First-principles data

[DFT-r2SCAN] Rh (space group No. 225), freestanding [110]-oriented nanowire, 0.81 nm in diameter,, 10 atoms/cell, 300 K, I ∥ wire axis (remark: not checked against measurements; magnetic here, unlike the bulk, perhaps spuriously; functionals differ widely on its moments; a lower magnetic state may have been missed): ballistic conductance G_b = 9.70 G₀, ballistic conductance per unit cross-sectional area = 1.47 ×10¹⁵ S/m², Sharvin conductance per unit area relative to the bulk value = 0.635, bulk-normalized conductivity (CRTA, same τ as bulk) = 0.491, majority-spin fraction of the ballistic conductance = 46 %
[DFT-r2SCAN] BeCu (space group No. 221), r²SCAN geometry: resistivity–mean free path product, constant-λ approximation = 6.35 ×10⁻¹⁶ Ω m²